With r2SCAN+rVV10, we obtain for BCl3 adsorbed on Si0.5Ge0.5(100)-(2×1), with one H on each dimer atom (coverage 0.82 per nm², intact) (remark: one random arrangement of the alloy) a closest nonbonded contact between adsorbate B and surface H of 2.57 angstrom and a largest Δd(B-Cl) on adsorption of 0.005 angstrom.